Q: What does DFT (r2SCAN) give for a B_Be-F_O pair in wurtzite beryllia in P63mc, #186 (net charge -2 e)?
A: The Bader charge of one Be atom 3.5 Å from the defect center is 1.72 e, the Bader charge of one Be atom 4.0 Å from the defect center is 1.72 e and the Bader charge of one O atom 4.7 Å from the defect center is -1.69 e.

Q: What does PBE0-D3(BJ)//ωB97X-D3(BJ) give for the gas-phase protolysis TaH3Cp2 + N2H4 → TaH3(NH2NH)Cp + CpH (remark: the same calculation in ωB97M-V missed its lab check on transition metals' reaction enthalpies)?
A: The ΔHr(T = 298 K) is 96.3 kJ mol⁻¹.

Q: What does DFT (r2SCAN) give for a Ga atom (bonded to 4 O; 3.51 Å from the defect) at interstitial H (charge -1; as H on metal; nearest metals Ga at 1.5 Å, Ga at 2.7 Å, Ga at 2.8 Å, Ga at 3.2 Å and Zn at 3.4 Å) in amorphous Ga-Zn-O with Ga:Zn = 5:1 (remark: not checked against measurements; a learned potential made the glass; usually not the lowest form at this charge; without the cell's charged background, about 0.2 eV higher per unit of positive charge; with the core hole its sign may differ)?
A: The initial-state chemical shift of the Ga 1s binding energy from its mean in the defect-free film is 0.27 eV and the Ga 1s binding energy shift in the initial-state approximation, relative to the same atom without the defect is -0.11 eV.

Task: estimate the transition-state theory on HSE06-D3(BJ)//r²SCAN+rVV10 with a ωB97M-V cluster correction result for the etch step (*NH)SiF2(CH3) + HF(g) + NH3(g) → *NH2 + NH3(g) + SiF3(CH3)(g) (HF breaking the last Si-N back bond, with NH3 as the proton's relay) on α-cristobalite SiO2(101) slab terminated by 4.9 single Si–OH groups per nm² of surface (1.63 nm² supercell) (remark: r2SCAN+rVV10 missed its lab check on barriers; a lower path may exist; a proton is already shared or passed in the adsorbed state; the products lie above the transition state).
Answer: log10 of the rate constant in s⁻¹ for reaction from the adsorbed state at 25 °C 5.2, log10 of the rate constant in s⁻¹ for reaction from the adsorbed state at 250 °C 8.8 and log10 of the rate constant in s⁻¹ for reaction from the adsorbed state at 600 °C 10.7